DFT results

compound  space group  theory  remark  modulation period of the spiral spin structure [angstrom]  spin-spiral turn angle between the closest neighbors that turn, measured from collinear alignment [°]  spin-spiral twist rate q [° per nm]
Cu2FeNa3O6  C2/m, #12  r2SCAN+U  with a gain too small to trust  38  33  94